Computed values

Within B2GP-PLYP-D3(BJ)//ωB97X-D3(BJ), I atom elimination from SnH2I2 upon gas-phase electron capture to leave the SnH2I⁻ anion (remark: not checked against measurements) is found to have a thermodynamic threshold energy at 0 K of 0.03 eV. the gas-phase dissociative ionization e⁻ + HfF(NMe2) → Hf(NMe2) + F⁺ + 2 e⁻ was studied in ωB97M-V//ωB97X-D3(BJ) (remark: not checked against measurements), where its thermodynamic threshold energy at 0 K equals 24.25 eV. Within ωB97M-V//ωB97X-D3(BJ), the gas-phase dissociative ionization e⁻ + WF5(NHtBu) → WF5 + NHtBu⁺ (rearranged) + 2 e⁻ (remark: not checked against measurements) is found to have a thermodynamic threshold energy at 0 K of 8.05 eV. Within B2GP-PLYP-D3(BJ)//ωB97X-D3(BJ), the gas-phase dissociative ionization e⁻ + AlMeCl → AlCl + CH3⁺ + 2 e⁻ (remark: not checked against measurements) is found to have a thermodynamic threshold energy at 0 K of 11.21 eV. Within ωB97M-V//ωB97X-D3(BJ), the loss of Cl⁻ from TiCl3(OSiH3) on gas-phase electron attachment to leave neutral TiCl2(OSiH3) (remark: not checked against measurements; unsure, as CCSD(T) disagrees) is found to have a thermodynamic threshold energy at 0 K of 0.18 eV. the gas-phase dissociative electron attachment e⁻ + TiCp(OH)3 → Ti(OH)3⁻ + Cp was studied in PBE0-D3(BJ)//ωB97X-D3(BJ) (remark: not checked against measurements), where its thermodynamic threshold energy at 0 K equals 2.80 eV. e + SiF2(NiPr2) → NiPr2 + SiF2+ + 2e (dissociative ionization, gas phase) was studied in r2SCAN-D4//ωB97X-D3(BJ) (remark: not checked against measurements), where its thermodynamic threshold energy at 0 K equals 12.55 eV. Within CCSD(T)//ωB97X-D3(BJ), the gas-phase reaction e + (SiH3)2O → SiH3 + SiH3O⁺ + 2e with rearrangement of the cation (remark: not checked against measurements) is found to have a thermodynamic threshold energy at 0 K of 11.68 eV. Within CCSD(T)//ωB97X-D3(BJ), the TeO(OH)2 + O⁺ + 2e⁻ channel in the electron ionization of gas-phase TeO2(OH)2 (remark: not checked against measurements) is found to have a thermodynamic threshold energy at 0 K of 15.78 eV. the gas-phase dissociative electron attachment e⁻ + TiMeCl3 → TiCl3 + CH3⁻ was studied in B2GP-PLYP-D3(BJ)//ωB97X-D3(BJ) (remark: not checked against measurements), where its thermodynamic threshold energy at 0 K equals 2.36 eV. the Mo(CO)2 + Cl⁺ + 2e⁻ channel in the electron ionization of gas-phase MoCl(CO)2 was studied in PBE0-D3(BJ)//ωB97X-D3(BJ) (remark: not checked against measurements; a ground state's spin is unsure), where its thermodynamic threshold energy at 0 K equals 17.28 eV. the gas-phase dissociative electron attachment e⁻ + HfCl3(OPh) → HfCl2(OPh)⁻ + Cl was studied in PBE0-D3(BJ)//ωB97X-D3(BJ) (remark: not checked against measurements), where its thermodynamic threshold energy at 0 K equals 4.15 eV. Within r2SCAN-D4//ωB97X-D3(BJ), the gas-phase ion-pair formation e⁻ + AsMe2(NHMe) → AsMe2⁻ + NHMe⁺ (rearranged) + e⁻ (remark: not checked against measurements) is found to have a thermodynamic threshold energy at 0 K of 8.04 eV. the loss of O⁻ from FNO on gas-phase electron attachment to leave neutral NF was studied in ωB97M-V//ωB97X-D3(BJ) (remark: not checked against measurements), where its thermodynamic threshold energy at 0 K equals 4.31 eV. the gas-phase ion-pair formation e⁻ + GeH3Me → GeH2Me⁺ + H⁻ + e⁻ was studied in PBE0-D3(BJ)//ωB97X-D3(BJ) (remark: not checked against measurements), where its thermodynamic threshold energy at 0 K equals 10.20 eV. Within B2GP-PLYP-D3(BJ)//ωB97X-D3(BJ), the loss of I⁻ from ICN on gas-phase electron attachment to leave neutral CN (parent molecule: cyanogen iodide) (remark: not checked against measurements) is found to have a thermodynamic threshold energy at 0 K of 0.53 eV.